DFT results

A neutral oxygen-site vacancy in LiCoMnO4 in Imma, #74 was studied in r²SCAN, where its vacancy-induced Δμ_tot equals 0.00 μB.

Within r2SCAN+U, a neutral oxygen-site vacancy in zircon GdVO4 is found to have a vacancy-induced Δμ_tot of 0.00 μB.